Simulation summary

formula	symmetry	method	result
rhombohedral Ga2CuCa	R-3m, #166	r2SCAN	mean Bader charge (Ca) 1.39 e; mean Bader charge (Cu) -0.43 e; mean Bader charge (Ga) -0.48 e
Co2(TeO3)Cl2	P21/m	r2SCAN+U+rVV10	mean Bader charge (Co) 1.37 e; mean Bader charge (Te) 2.37 e; mean Bader charge (Cl) -0.68 e; mean Bader charge (O) -1.25 e
orthorhombic ScCdCsF6	Imma, #74	r2SCAN	mean Bader charge (Cs) 0.95 e; mean Bader charge (Cd) 1.51 e; mean Bader charge (Sc) 2.25 e; mean Bader charge (F) -0.79 e
rhombic sulfur	-	r2SCAN+rVV10	mean Bader charge (S) 0.00 e
monoclinic CdCuKS2	P2/c, #13	r2SCAN+rVV10	mean Bader charge (K) 0.83 e; mean Bader charge (Cu) 0.31 e; mean Bader charge (Cd) 0.86 e; mean Bader charge (S) -1.00 e
CaIn2	Imma	r2SCAN	mean Bader charge (Ca) 1.35 e; mean Bader charge (In) -0.68 e
rhombohedral Zn15Ru2Y2	R-3m, #166	r2SCAN	mean Bader charge (Y) 1.66 e; mean Bader charge (Ru) -0.62 e; mean Bader charge (Zn) -0.14 e
trigonal SnSbAs	P3m1, #156	r2SCAN+rVV10	mean Bader charge (Sn) 0.42 e; mean Bader charge (Sb) 0.06 e; mean Bader charge (As) -0.48 e